Crystal; System; Functional; Remark; Result
t-ZrO2 (110) slab in vacuum (P42/nmc, 6 cation layers); indexed on a 3.6 × 3.6 × 5.2 Å cell, with 2 H2O taken up on each face per 26 Å² cell; PBEsol on r2SCAN+rVV10 geometries; not checked against measurements; "formation energy relative to monoclinic P21/c bulk and gas-phase H2O at 0 K -1.8 meV per cation; ΔE_bulk of the parent phase relative to the m-phase (P21/c) 78.7 meV per cation"
a free-standing (111) film of 5 cation layers cut from monoclinic (P21/c) Hf0.5Zr0.5O2; Hf and Zr in alternate planes, with 2 H2O taken up on each face per 49 Å² cell; PBEsol on r2SCAN+rVV10 geometries; not checked against measurements; formation energy relative to monoclinic P21/c bulk and gas-phase H2O at 0 K 88.4 meV per cation